[scalar-relativistic Hartree-Fock] an isolated pair of neutral K and Te atoms, lowest electronic state found, head-on collision, by centre-of-mass energy (remark: not checked against measurements): apsis of the collision at 1 eV = 2.356 Å, apsis of the collision at 3 eV = 2.164 Å, apsis of the collision at 10 eV = 1.844 Å, apsis of the collision at 30 eV = 1.502 Å, apsis of the collision at 100 eV = 1.167 Å, apsis of the collision at 300 eV = 0.866 Å
[r2SCAN+rVV10] a-SiCN:H with 21 at.% H (modeled as Si₄₆N₃₂C₂₆H₂₈), one Ne atom (remark: not checked against measurements; the glass is a bond-switching model; in some cells the top is approximate, as no saddle converged, or counted from a lower form of the glass): median percolation barrier for diffusion through 5 glass cells, each measured from its deepest site = 1.13 eV, median ZPE-corrected diffusion barrier over 5 cells, from the most stable site to the highest point of the easiest path through the amorphous network = 1.14 eV
[B2GP-PLYP-D3(BJ)//ωB97X-D3(BJ)] gas-phase dissociative ionization e⁻ + AlCl2(OEt) → AlCl2⁺ + OEt + 2 e⁻ (remark: not checked against measurements; a structure keeps a stray imaginary mode): thermochemical reaction threshold ΔE(0 K) = 12.67 eV
[ωB97M-V without VV10//ωB97X-D3(BJ)] gaseous GaHCl2, name: dichlorohydridogallium (remark: not checked against measurements): mean static electronic polarizability ⟨α⟩ = 8.34 Å^3